DFT results

DFT-PBEsol gives the (110) surface of Co3Cu2Al8 in Cmmm (19.6 Å film) a work function φ of 4.26 eV.
DFT-r2SCAN predicts that the TiRh₅Zn₂(100) surface in I4/mmm, tetragonal (t_film = 7.8 Å) has a work function φ of 4.78 eV.